Ni2CuIn (P4/mmm) by vdW-DF3-opt2 (remark: without LO-TO splitting) → highest zone-center phonon frequency 244 cm-1
HfSSe (P2_1/m) by r2SCAN+rVV10 (remark: without LO-TO splitting) → highest zone-center phonon frequency 313 cm-1
AgAuHgSiSeTe3 (P1) by GGA-PBEsol (remark: without LO-TO splitting) → highest zone-center phonon frequency 381 cm-1
Ga4AlN5 (I-4m2), on the lattice of In4AlN5 by PET-MAD-S 1.6 (machine-learned potential) (remark: without LO-TO splitting) → highest zone-center phonon frequency 591 cm-1
Cs3RbNa2P2 (P3m1) by PET-OMAD-S (machine-learned potential) (remark: without LO-TO splitting) → highest zone-center phonon frequency 173 cm-1
Mg2ZrS3O (Cm) by GGA-PBEsol (remark: without LO-TO splitting) → highest zone-center phonon frequency 528 cm-1
Cu2HgSiSe2Te2 (Fmm2) by GGA-PBEsol (remark: without LO-TO splitting) → highest zone-center phonon frequency 372 cm-1
BaCaZnIn (F-43m) by PET-OMat-S (machine-learned potential) (remark: without LO-TO splitting) → highest zone-center phonon frequency 123 cm-1